- InGa4As5 in I-4: r²SCAN ΔE<sub>f</sub> -0.4 eV atom⁻¹
- Pb3HfTi2O9 in Pmm2: PBEsol (remark: doubtful) unit cell dimension c 4.229 Å
- ReRu in R-3m: PBEsol ΔE<sub>f</sub> 0.1 eV atom⁻¹
- ZrHfSr<sub>2</sub>O<sub>6</sub> in Pmm2, No. 25, 9 GPa: r²SCAN (remark: doubtful) conduction-band effective mass 0.50 m₀
- GaIn<sub>3</sub>Se<sub>3</sub>S in P3m1, No. 156, -1% equibiaxial strain in (0001): PBE+D3(BJ) out-of-plane strain normal to (0001) 0.538 %
- AsGa<sub>2</sub>AlN<sub>4</sub> in P-4m2, No. 115: LDA cell volume per atom 12 A^3/atom
- LiH<sub>2</sub>OCl in Cmcm, No. 63, +1.5% equibiaxial strain in (100): PBE+D3 conduction-band effective mass 0.48 m₀
- CdZn2O3 in Cm: PET-OMat-S (machine-learned potential) cell volume per atom 14 A^3/atom
- AlN: GW (G0W0@PBE) computed minimum direct energy gap 5.601 eV [experiment: band gap 6.1 eV (direct)]
- SnMn<sub>3</sub>P in R-3m, No. 166: LDA DOS within ~0.4 eV of E<sub>F</sub> 0.747 states/eV per atom, maximum local spin moment 2.623 Bohr magnetons
- Ti<sub>6</sub>HfN<sub>7</sub> in I4/mmm, No. 139: r²SCAN a 3.034 Å, unit cell dimension c 30.04 Å, calculated density 6.769 g/cc, average distance from each atom to its closest neighbor 2.105 Å, smallest first-neighbour distance of hafnium 2.146 Å, longest Hf–neighbour distance in the first coordination sphere 2.210 Å
- AlIn<sub>2</sub>P<sub>2</sub>As in P3m1, No. 156: PBE+D3 orientationally averaged effective hole mass (harmonic average) 0.128 m₀, Voigt–Reuss–Hill shear modulus 32.36 GPa, Young's modulus (Voigt–Reuss–Hill average) 83.15 GPa, c<sub>11</sub> 113.6 GPa, c<sub>12</sub> 42.03 GPa
- ZrCuKS<sub>3</sub> in Cmcm, No. 63, (100) plane strained biaxially by +2%, remaining dimensions unchanged: PBE strain energy per atom 5.155 meV/atom, direction-averaged in-plane stress σ<sub>ip</sub> (positive for tension) 1.905 GPa
- Cr<sub>4</sub>InAgSe<sub>8</sub> in F-43m, No. 216, -2.25% equibiaxial strain in (111): PBEsol magnetic moment per atom 0.9 μB per atom
- Li2PbNb2O7 in I4/mmm: PBEsol a 3.960 Å, unit cell dimension c 17.98 Å, calculated density 6.113 g/cc, average distance from each atom to its closest neighbor 2.031 Å
- ordered TlCl<sub>0.5</sub>I<sub>0.5</sub>, isolated sheet, +3% equibiaxial in-plane strain: PET-OMAD-S (machine-learned potential) (remark: without LO-TO splitting) ω<sub>max</sub>(Γ) 155 1/cm